Computed values

| formula | symmetry | functional | result |
|---|---|---|---|
| Be2CdZnSe2S2 | C2 | DFT (LDA) | calculated band gap 2.09 eV |
| HfIrGa5 | P4/mmm | DFT-HSE06 | density of states within about 0.2 eV of the Fermi level 0.311 states/eV per atom |